Computed values

* C$_{15}$H$_{10}$O$_2$ [No. 2]: DD-r2SCANH computed smallest valence-to-conduction band gap at the same k-point 3.494 eV
* ordered Hf$_{0.5}$Zr$_{0.5}$STe, 2D sheet, uniaxial strain ε$_{yy}$ = +0.5%, y in-plane and ⊥ shortest lattice vector: r2SCAN (remark: doubtful: the k-mesh, or the interpolation on it, may be too coarse; without LO-TO splitting) top zone-centre optical mode 299 cm-1
* SrCuGa [P63/mmc]: HSE06 E$_f$ -0.24 eV atom⁻¹
* MoSn$_3$Se$_8$ [No. 156]: HSE06 (remark: doubtful: the average over energy may be far from the value at the Fermi level itself, and can even change the other way) electronic DOS in a window of about ±0.4 eV centered on the Fermi energy 0.145 states/eV per atom